DFT results

Crystal & System & Method & Remark & Result \\
\hline
H$_2$S on the fully Si–H terminated Si(111) surface & coverage 0.87 per nm², intact & r2SCAN+rVV10 & - & deformation energy of the surface 0.00 eV; deformation energy of the adsorbate 0.00 eV; interaction energy of the deformed adsorbate and surface -0.12 eV; nonlocal dispersion term of the adsorption energy -0.08 eV; zero-point energy change on adsorption 0.02 eV; highest harmonic wavenumber of the adsorbate 2699 cm-1 \\
EtI adsorbed on amorphous Al2O3 with 7.2 OH per nm² & coverage 0.90 per nm², intact & r2SCAN+rVV10 & one small patch, and a learned potential made the glass; the surface is metastable, as it has a lower form & deformation energy of the surface 0.11 eV; deformation energy of the adsorbate 0.00 eV; interaction energy of the deformed adsorbate and surface -0.76 eV; nonlocal dispersion term of the adsorption energy -0.31 eV \\
PH$_3$ adsorbed on OH-terminated amorphous HfO$_2$ (6.7 OH nm⁻²) & coverage 0.84 per nm², intact & r2SCAN+rVV10 & one small patch, and a learned potential made the glass & deformation energy of the surface 0.09 eV; deformation energy of the adsorbate 0.02 eV; interaction energy of the deformed adsorbate and surface -0.70 eV; nonlocal dispersion term of the adsorption energy -0.24 eV; zero-point energy change on adsorption 0.06 eV; highest harmonic wavenumber of the adsorbate 2438 cm-1 \\
HfI$_4$/α-quartz SiO$_2$(0001), geminal silanol density 9.7 nm⁻² & coverage 0.70 per nm², intact & r2SCAN+rVV10 & - & deformation energy of the surface 0.31 eV; deformation energy of the adsorbate 0.43 eV; interaction energy of the deformed adsorbate and surface -1.69 eV; nonlocal dispersion term of the adsorption energy -0.55 eV; zero-point energy change on adsorption 0.01 eV; highest harmonic wavenumber of the adsorbate 205 cm-1 \\
AlMe2(OiPr) adsorbed on TiN(111), with a full layer of NH in the places of the next N & coverage 1.08 per nm², intact & r2SCAN+rVV10 & an idealized termination & deformation energy of the surface 0.92 eV; deformation energy of the adsorbate 1.02 eV; interaction energy of the deformed adsorbate and surface -3.31 eV; nonlocal dispersion term of the adsorption energy -0.59 eV \\
atomic S adsorbed on Si0.5Ge0.5(100)-(2×1), with one H on each dimer atom & coverage 0.82 per nm² & r2SCAN+rVV10 & one random arrangement of the alloy; a bond of the surface opens & deformation energy of the surface 1.64 eV; interaction energy of the deformed adsorbate and surface -5.94 eV; nonlocal dispersion term of the adsorption energy -0.13 eV; zero-point energy change on adsorption 0.05 eV; highest harmonic wavenumber of the adsorbate 506 cm-1 \\